Simulation summary

rhombohedral Ga3InN2Sb2 (11-20) in No. 160, slab thickness = 3.8 Å
functional: DFT-PBEsol
ionization potential (IP): 5.10 eV

CsS3 in P-1, (010) surface, 9.1 Å film
functional: DFT-PBEsol
ionization potential (IP): 4.24 eV

trigonal KCs2I3 (11-20) in No. 164, slab thickness = 7.9 Å
functional: HSE12s
ionization potential (IP): 5.72 eV

monoclinic Ga2InTe3 in No. 12, atomically thin sheet, layer count 1
functional: rev-vdW-DF2
ionization potential (IP): 5.20 eV

AlB2PAs2 in Imm2, (100) surface, 3.5 Å film
functional: DFT-r2SCAN
ionization potential (IP): 5.80 eV

monoclinic SiGe2N4 (010) in No. 11, slab thickness = 6.0 Å
functional: DFT-r2SCAN
ionization potential (IP): 6.40 eV

NiWO4 in P21/c, (001) surface, 7.5 Å film
functional: PBEsol+U
remark: doubtful: the cell's symmetry or starting geometry may have kept it from a lower structure
ionization potential (IP): 6.65 eV

rhombohedral ZnCd4Se5 (11-20) in No. 160, slab thickness = 8.5 Å
functional: DFT-r2SCAN
ionization potential (IP): 6.01 eV

orthorhombic MgBa2As2 (100) in No. 36, slab thickness = 9.1 Å
functional: SCAN+rVV10
ionization potential (IP): 3.37 eV

KClF2 in R-3m, (11-20) surface, 13.0 Å film
functional: DFT-HSE06
ionization potential (IP): 7.51 eV

monoclinic InSn2SbTe5 in No. 4, atomically thin sheet, 2 layers thick
functional: HISS+SOC
ionization potential (IP): 4.77 eV

Ba2CN2I2 in C2/m, (010) surface, 7.1 Å film
functional: DFT-PBEsol
ionization potential (IP): 4.78 eV